Calculations on a nickel monoboride(001) slab (#63) (5.9 Å thick film) with r²SCAN (remark: doubtful: it includes the strain energy of another functional's geometry) yield a γ$_{surf}$ of 2.66 J/m².
Calculations on a B2 ruthenium aluminide(110) slab (8.5 Å thick film) with GGA-PBEsol (remark: doubtful: it includes the strain energy of another functional's geometry) yield a γ$_{surf}$ of 2.50 J/m².
Calculations on a thin (001)-oriented layer of chromium dioxide (~7 Å thick, outermost O replaced by Se) with r²SCAN+rVV10 yield a work function φ of 5.13 eV.
With GGA-PBEsol, we obtain for a Fe$_5$Co$_2$Ni$_3$(110) slab (#10) (4.3 Å thick film) an average distance from each atom to its closest neighbor of 2.385 Å, a slab thickness d between the centres of the outermost atoms of 2.997 Å and a shortest interatomic distance of 2.352 Å.